Q: What does PET-OMAD-S (machine-learned potential) give for KNa2H3Cl6 [C2/m]?
A: The compression modulus is 14 GPa.